Al7 B1 N8 (Cm, no. 8), Nb atom occupying a B lattice site (NbB), alloy with ordered site occupancies
functional: DD-RSH-CAM
distance between Nb and its nearest neighbor N in the +2 charge state: 1.93 Å
displacement of Nb from the lattice site in charge state +2: 0.14 Å
distance between Nb and its nearest neighbor N in the +1 charge state: 1.96 Å
displacement of Nb from the lattice site in charge state +1: 0.25 Å
distance between Nb and its nearest neighbor N in the 0 charge state: 2.08 Å
displacement of Nb from the lattice site in charge state 0: 0.32 Å